DFT results

| Crystal | Space group | Functional | Remark | Enthalpy of formation [eV per atom] |
|---|---|---|---|---|
| Ag1 F6 Te1 | Fm-3m | DFT-LDA | - | -1.82 |
| C2 Si1 Ti1 W2 | Cm | BEEF-vdW | doubtful: it includes the strain energy of another functional's geometry | 0.02 |
| Mg2CdZnO4 (magnesium cadmium zinc oxide) | I-42m | DFT (PBEsol) | - | -1.93 |
| Au2In2PdSb (gold indium palladium antimonide) | R3m | BEEF-vdW | doubtful: it includes the strain energy of another functional's geometry | -0.09 |
| S8 Sn1 Ti1 W1 Zr1 | P-1 | SevenNet-l3i5 (machine-learned potential) | - | -0.89 |
| LiNaNb2O6 (lithium sodium niobium oxide) | Pmm2 | SevenNet-l3i5 (machine-learned potential) | - | -2.42 |
| intermetallic BaLaPd2Ga2 | P-3m1 | hybrid DFT (HSE06) | - | -0.81 |
| C1 Si1 Sn1 | P3m1 | optB88-vdW | - | 0.65 |
| P3 Sc4 Se1 | Pm-3m | TPSS | - | -1.67 |
| intermetallic MgHfIrTl | F-43m | DFT (r2SCAN) | - | -0.25 |
| Sr4Zn3HgAs4 (strontium zinc mercury arsenide) | P1 | DFT (r2SCAN) | - | -0.90 |
| Be2 Mg2 S1 Te3 | P-4m2 | MACE-MPA-0+D3(BJ) (machine-learned potential) | - | -0.58 |